formula, space group, case, method, net spin magnetic moment per cell [μB], maximum site-projected spin moment [μB]
Ta2O5, Cmmm, "P_O (site 3 of 3), 20% P doping", LAK, 1, 0.388
CoAl2O4 spinel, -, "Vac_Co[0], 56-atom host supercell", PBEsol, 2.981, 2.452